{"compound": "4H-carborundum", "system": "B at the Si position complexed with B at the Si position, 4H polytype, charge -1, spin 1/2, on the hexagonal site of Si and the hexagonal site of Si, about C1 symmetry, nucleus: C with 1 B at 1.67 Å and 2 Si at 1.87 Å, with the most spin", "method": "PBEsol on HSE06 geometries", "¹³C Fermi contact term a [MHz]": 49.7, "b(¹³C) (where A∥ = a + 2b) [MHz]": 43.6, "integrated spin magnetization in the atom's Voronoi volume [electrons]": 0.484}
{"compound": "Cl-covered Si(001)-2×1 with rebonded SB steps", "system": "reaction SiH2(g) + Cl* → SiH2Cl* (insertion in a surface bond) at a surface Si atom that is rebonded to a step, 4.73 nm² cell", "method": "transition-state theory on rev-vdW-DF2//r2SCAN+rVV10", "remark": "not checked against measurements; a higher saddle may lie on the way; a structure isn't fully relaxed", "common logarithm of the barrier-crossing frequency per free site, in s⁻¹, from the gas at 1 Torr and 600 °C": 4.7, "common logarithm of the barrier-crossing frequency per free site, in s⁻¹, from the gas at 1 Torr and 800 °C": 4.3, "common logarithm of the barrier-crossing frequency per free site, in s⁻¹, from the gas at 1 Torr and 1000 °C": 4.0}
{"compound": "amorphous InGaZnO4 of low density (5.53 g/cm³)", "system": "O atom (bonded to 3 In at 2.04 to 2.16 Å), defect-free, quenched sample 7", "method": "r2SCAN", "remark": "such values missed their lab check; a learned potential made the glass", "C_Q(¹⁷O) [MHz]": 3.36, "asymmetry parameter of the nuclear quadrupole interaction": 0.85}
{"compound": "amorphous SiO2 with 4.1 OH per nm²", "system": "reaction O-[C3H9Si]* + Hf(MeCp)2Me(OMe) → O-Hf(MeCp)2(OMe)* + [C3H9Si]Me (Hf(MeCp)2Me(OMe) = methoxo(methyl)bis(methylcyclopentadienyl)hafnium) at a full inhibitor layer of (dimethylamino)trimethylsilane (bound by SiMe3(NMe2) + H* → SiC3H9* + C2H7N; 2.8 per nm²), less one molecule per cell,, 1.45 nm² cell, gas at 10 Pa", "method": "transition-state theory on ωB97M-V//r2SCAN+rVV10", "remark": "not checked against measurements; a spectator ligand has slipped on or left its metal; an unconfirmed saddle; one patch of a glass that a learned potential made; the separated products may be too high; the slab has a lower form; with estimated vibrations", "log10(net TOF / s⁻¹) at 150 °C, without competing reactions": -21.3, "log10(net TOF / s⁻¹) at 250 °C, without competing reactions": -18.0, "log10(net TOF / s⁻¹) at 350 °C, without competing reactions": -15.8}
{"compound": "amorphous indium gallium zinc oxide with an atomic ratio of In:Ga:Zn = 1:2:1", "system": "Ga atom (with a share of the trapped electrons; neighbours O at 1.90, 1.96 and 2.08 Å; nearest metal Zn at 2.38 Å; 4.02 Å from the defect) at an O vacancy holding one H (charge -1; as H on metal; the missing O was bonded to 1 In, 2 Ga and 1 Zn; nearest metals Zn at 1.8 Å, In at 2.2 Å, Ga at 2.4 Å, Ga at 3.1 Å and Zn at 3.4 Å)", "method": "r2SCAN", "remark": "such values missed their lab check; a learned potential made the glass; it may ionize in a larger cell; metals trap two of the electrons, and in HSE06 such forms are almost never as stable as charge +1", "quadrupole interaction constant C_Q of the ⁷¹Ga nucleus [MHz]": -32.0, "asymmetry parameter of the nuclear quadrupole interaction": 0.46}
{"compound": "O-site N dopant in amorphous InGaZnO (In/Ga/Zn = 5/1/6)", "system": "first coordination shell of the O site before defect formation: Zn 1.97 Å, In 2.05 Å, In 2.12 Å, Zn 2.33 Å", "method": "HSE06", "remark": "a learned potential made the glass; not checked against measurements, and a related check on crystals missed; a single hole may be bound too weakly; one site in one model", "Ec − ε(+1/0) [eV]": 0.60, "Ec − ε(0/−1) [eV]": 0.68, "ε(+1/0) − Ev [eV]": 1.56, "ε(0/−1) − Ev [eV]": 1.48}
{"compound": "MnP-type nickel monosilicide", "system": "vacancy-mediated Ru diffusion on the Ni sublattice, path: the lowest for long-range travel along one line", "method": "r2SCAN", "remark": "a rival form or path lies close; not checked against measurements", "lowest eigenvalue of the saddle-point elastic dipole tensor relative to the orientation-averaged ground state (positive for lattice expansion) [eV]": -1.7, "middle eigenvalue of ΔP = P_saddle − ⟨P_ground state⟩, with ⟨ ⟩ the average over orientations (positive for lattice expansion) [eV]": 3.8, "highest principal value of the activation elastic dipole tensor (saddle point minus orientation-averaged ground state, positive for expansion) [eV]": 5.7}
{"compound": "α-Al2O3(0001) (hydroxylated, bridging OH: 15.3 nm⁻²)", "system": "band of the umbrella of CH3 bonded to Si (3 modes per cell) at the reacting site after the step O-H* + SiMe3Cl → O-SiMe3* + HCl, 1.4 nm² surface cell", "method": "rev-vdW-DF2", "remark": "not checked against measurements; the product may have lower forms", "surface-normal component of the infrared intensity per cell [km/mol]": 28}